Computed values

compound  symmetry  system  functional  remark  result
chalcopyrite ZnSnAs2  I-42d, #122  -  r2SCAN + SOC  The undoped crystal's own electrons and holes change the coefficient by 10 μV/K or more up to 10¹⁸ per cm³ at 600 K and up to 10¹⁹ at 900 K, and the second set's often at heavier doping and lower temperature too. Those values, of which some even have their sign reversed, hang on the gap, and on giving electrons and holes the same relaxation time. r2SCAN usually makes a gap too narrow. HSE06 gives these bands a gap of 0.71 eV  thermopower S (undoped, T = 300 K) -392 μV/K; thermopower S (undoped, T = 600 K) -189 μV/K; thermopower S (undoped, T = 900 K) -131 μV/K
Dy2O2(SO4)  C2/c, #15  -  r2SCAN  without LO-TO splitting  highest Γ-point phonon frequency 1178 cm-1
Cu2SiSeS2  Imm2, #44  -  r2SCAN  -  vibrational free energy at 50 K 40 meV per atom; vibrational free energy at 100 K 37 meV per atom; vibrational free energy at 200 K 20 meV per atom; vibrational free energy at 298 K -7 meV per atom; vibrational free energy at 600 K -129 meV per atom; vibrational free energy at 1000 K -350 meV per atom
CaFe2Sb2(PO4)6  R-3, #148  -  r2SCAN+U  without LO-TO splitting  highest Γ-point phonon frequency 1258 cm-1
BaAu2Se2  I41/amd, #141  -  r2SCAN + SOC  -  intrinsic carrier concentration at 900 K 6e+15 per cm³
SrBiBS4  C2/m, #12  n-type carriers  HSE06 + SOC  -  thermoelectric power at 600 K and a carrier density of 1e+18 cm⁻³ -683 μV/K; thermoelectric power at 600 K and a carrier density of 1e+19 cm⁻³ -485 μV/K; thermoelectric power at 600 K and a carrier density of 1e+20 cm⁻³ -287 μV/K; thermoelectric power at 600 K and a carrier density of 1e+21 cm⁻³ -106 μV/K
ScGaMoO6  P42nm, #102  -  r2SCAN  signs depend on the cell's orientation  e15 1.25 C/m²; e31 0.95 C/m²; e33 0.49 C/m²
MgNiO3  R-3  holes  r2SCAN+U + SOC  -  thermoelectric power at 900 K and a carrier density of 1e+18 cm⁻³ 904 μV/K; thermoelectric power at 900 K and a carrier density of 1e+19 cm⁻³ 709 μV/K; thermoelectric power at 900 K and a carrier density of 1e+20 cm⁻³ 510 μV/K; thermoelectric power at 900 K and a carrier density of 1e+21 cm⁻³ 312 μV/K
Sr3Ta6Si4O26  P-62m, #189  at 300 K  r2SCAN  -  heat-carrier mean free path (median) 1.7 nm; median speed of heat-carrying phonons 2.2 km s⁻¹; median phonon scattering time for heat-carrying modes 0.76 ps
Cu3VSeS3  R3m  -  r2SCAN  signs depend on the cell's orientation  e15 -0.06 C/m²; e22 -0.10 C/m²; e31 -0.06 C/m²; e33 0.09 C/m²
BaNiF4  Cmc21, #36  -  r2SCAN+U and HSE06  -  ω_LO,max 524 cm-1
GeSe  R-3m  -  r2SCAN + SOC  The undoped crystal's own electrons and holes change the coefficient by 10 μV/K or more up to 10¹⁹ per cm³ at 300 K, up to 10²⁰ at 600 K and up to 10²⁰ at 900 K, and the second set's often at heavier doping and lower temperature too. Those values, of which some even have their sign reversed, hang on the gap, and on giving electrons and holes the same relaxation time. r2SCAN usually makes a gap too narrow. HSE06 gives these bands a gap of 0.19 eV  intrinsic Seebeck coefficient at room temperature with DOS scattering 23 μV/K; intrinsic Seebeck coefficient at 600 K with DOS scattering 49 μV/K; intrinsic Seebeck coefficient at 900 K with DOS scattering 52 μV/K
ordered Hg0.5Zn0.5S  Cm, #8  -  HSE06 + SOC  -  thermopower S (undoped, T = 900 K) -571 μV/K
CoPd2F9  C2, #5  -  PBEsol+U  has imaginary modes  clamped-ion dielectric permittivity ε(∞) 11.5; index of refraction (n) 3.40; birefringence 1.598; sub-gap reflectivity R 0.297; high-frequency polarizability α_∞ 28.1 Å³ per formula unit; ω_LO,max 593 cm-1
Y3Ru2Ge3  Cmcm  -  r2SCAN  -  plasma frequency ω_p 2.2 eV; root-mean-square Fermi velocity 0.30 ×10⁶ m/s; N(E_F) for both spins 0.41 per eV per atom; λ 0.37; transport electron-phonon coupling constant 0.36; median phonon energy weighted by α_tr²F(ω)/ω 15 meV
Li2SnSe3  Cc  -  r2SCAN+rVV10 and r2SCAN  -  highest thickness-shear piezoelectric coupling K² 2.6 %; largest thin-film piezoelectric coefficient e_31,f 0.22 C/m²; maximum thin-film energy harvesting figure of merit 0.77 GPa